{"formula": "rhombohedral Ag3Cu2NiSn2", "sg": "R3m", "case": "under 4 GPa pressure", "xc": "r2SCAN", "volume change [%]": -3.351}
{"formula": "ilmenite CdTiO3", "sg": "R-3", "case": "at 2 GPa", "xc": "r2SCAN", "volume change [%]": -1.144}
{"formula": "trigonal Hf2Sn3S6Se4", "sg": "P3m1", "case": "under 1 GPa pressure", "xc": "HSE06+D3", "volume change [%]": -4.148}
{"formula": "triclinic C14H22CuN4", "sg": "P-1", "case": "under 0.5 GPa pressure", "xc": "r2SCAN+D3(BJ)", "volume change [%]": -3.718}
{"formula": "Ti3Co2Au3", "sg": "P-62m", "case": "at 2 GPa", "xc": "r2SCAN", "volume change [%]": -1.099}
{"formula": "tetragonal RbGeO", "sg": "I4/mmm", "case": "under 2 GPa pressure", "xc": "r2SCAN", "volume change [%]": -8.243}
{"formula": "hexagonal Cd3PtGa3Ge2", "sg": "P-62m", "case": "under 6 GPa pressure", "xc": "r2SCAN", "volume change [%]": -6.160}
{"formula": "r-BN", "case": "under 4.5 GPa pressure", "xc": "r2SCAN+rVV10", "volume change [%]": -8.085}
{"formula": "rhombohedral Hf2Zr5C3N4", "sg": "R3m", "case": "under 4 GPa pressure", "xc": "r2SCAN", "volume change [%]": -1.524}
{"formula": "tetragonal SrCu2SiS4", "sg": "P-42c", "case": "under 6 GPa pressure", "xc": "HSE06", "volume change [%]": -7.928}
{"formula": "rhombohedral RuCoNi2Si8", "sg": "R-3m", "case": "under 12 GPa pressure", "xc": "r2SCAN", "volume change [%]": -5.570}
{"formula": "rhombohedral HfSnPtSe6", "sg": "R3", "case": "under 4 GPa pressure", "xc": "HSE06+D3", "volume change [%]": -11.35}
{"formula": "trigonal NiCu", "sg": "P3m1", "case": "under 8 GPa pressure", "xc": "PBEsol", "volume change [%]": -3.698}
{"formula": "C28H22O2S4", "sg": "P21/c", "case": "at 2 GPa", "xc": "r2SCAN+D3(BJ)", "volume change [%]": -10.72}
{"formula": "tetragonal Fe3CoAl4", "sg": "P4/mmm", "case": "under 2 GPa pressure", "xc": "PBEsol", "volume change [%]": -1.009}
{"formula": "rhombohedral PdCo3GeSi3", "sg": "R3", "case": "under 20 GPa pressure", "xc": "r2SCAN", "volume change [%]": -7.650}
{"formula": "rhombohedral PbZn4Te5", "sg": "R-3m", "case": "under 3 GPa pressure", "xc": "r2SCAN", "volume change [%]": -4.685}
{"formula": "trigonal HfPt2S2Se4", "sg": "P3m1", "case": "under 1.5 GPa pressure", "xc": "HSE06+D3", "volume change [%]": -5.041}
{"formula": "tetragonal Ti4CoCu8Al3", "sg": "P4/mmm", "case": "under 16 GPa pressure", "xc": "r2SCAN", "volume change [%]": -8.847}
{"formula": "Ta2WMoN4", "sg": "P3m1", "case": "at 2 GPa", "xc": "r2SCAN", "volume change [%]": -0.554}
{"formula": "MnCo3Pt2Ni2", "sg": "P-4m2", "case": "at 8 GPa", "xc": "r2SCAN", "volume change [%]": -3.479}
{"formula": "Mn7Pd9", "sg": "I4/mmm", "case": "at 3 GPa", "xc": "r2SCAN", "remark": "not the ground state", "volume change [%]": -1.934}
{"formula": "rhombohedral Fe4CoAl2", "sg": "R-3m", "case": "under 4 GPa pressure", "xc": "PBEsol", "volume change [%]": -2.125}
{"formula": "tetragonal Mn2PtPdNi2", "sg": "P4/mmm", "case": "under 6 GPa pressure", "xc": "PBEsol", "volume change [%]": -3.089}
{"formula": "hexagonal MgCdZnSe3", "sg": "P63mc", "case": "under 1.5 GPa pressure", "xc": "HSE06", "volume change [%]": -2.659}
{"formula": "Ag2S3", "sg": "R-3m", "case": "at 5 GPa", "xc": "r2SCAN+D3(BJ)", "volume change [%]": -4.572}
{"formula": "rhombohedral In4NSb3", "sg": "R3m", "case": "under 6 GPa pressure", "xc": "r2SCAN", "volume change [%]": -9.576}
{"formula": "MAX-phase Ta2GaC", "case": "under 4 GPa pressure", "xc": "r2SCAN", "volume change [%]": -1.814}
{"formula": "tetragonal CHN", "case": "under 1 GPa pressure", "xc": "HSE06+D3", "volume change [%]": -11.15}
{"formula": "Sn5STe4", "sg": "R-3m", "case": "at 2 GPa", "xc": "r2SCAN", "volume change [%]": -3.895}
{"formula": "trigonal Hf3Ti2Se9Te", "sg": "P3m1", "case": "under 3 GPa pressure", "xc": "rev-vdW-DF2", "volume change [%]": -7.502}
{"formula": "tetragonal Cu2SrSnSe4", "sg": "I-42m", "case": "under 4 GPa pressure", "xc": "r2SCAN", "volume change [%]": -8.834}